First-principles data

HSE06 hybrid DFT gives orthorhombic C7H6N2O2S in #33 a theoretical band-gap energy of 2.43 eV.